TiMnRhGe in F-43m | HSE06 | bulk modulus B_0 227 GPa
SrPdSn3 in I4mm | GGA-PBEsol | density of states within about 0.2 eV of the Fermi energy 0.341 states/eV per atom